- AgAsSe (#62): HSE06 calculated least direct gap 0.10 eV, calculated band gap with spin-orbit coupling 0.00 eV